Calculations on 312 MAX phase Ti₃C₂Ge ((0001)-plane biaxial strain: -1.6%) with PBEsol yield a strain energy of 9.446 meV atom⁻¹ and a ⟨σ∥⟩ (tension positive) of -7.044 GPa. Calculations on LiNiO6Br (P312) with PBE (remark: doubtful) yield a static k value of 15.4.